First-principles data

triclinic VSb3O7 (010) (P-1)
functional: DFT-PBEsol
surface energy per unit area: 0.34 J/m2

orthorhombic CCl2F2 (010) (Fdd2)
functional: r2SCAN+rVV10
surface energy per unit area: 0.08 J/m2

Ca3SbN (Pm-3m), (100) surface
functional: r2SCAN+rVV10
remark: may be polar
surface energy per unit area: 1.16 J/m2

orthorhombic Ba2Si (011) (Pnma)
functional: DFT-r2SCAN
surface energy per unit area: 0.50 J/m2

orthorhombic VCrC (120) (P2_12_12)
functional: DFT-r2SCAN
surface energy per unit area: 2.87 J/m2

ScGeTe4 (P-1), (001) surface
functional: r2SCAN+D4
surface energy per unit area: 0.12 J/m2

rhombohedral NaZn4As3 (10-14) (R-3m)
functional: r2SCAN+rVV10
surface energy per unit area: 0.51 J/m2

monoclinic K3SbO4 (011) (P2/c)
functional: r2SCAN+rVV10
surface energy per unit area: 0.47 J/m2

rhombohedral SrHf(BO3)2 (01-12) (R-3)
functional: DFT-r2SCAN
surface energy per unit area: 0.78 J/m2

tetragonal Ga4GeSb2Te (211) (I-42m)
functional: r2SCAN+rVV10
surface energy per unit area: 0.77 J/m2

monoclinic Ca2TbRuO6 (10-1) (P2_1/c)
functional: DFT-r2SCAN
surface energy per unit area: 1.33 J/m2

monoclinic CrFe2As6 (100) (P2/m)
functional: DFT-r2SCAN
surface energy per unit area: 1.50 J/m2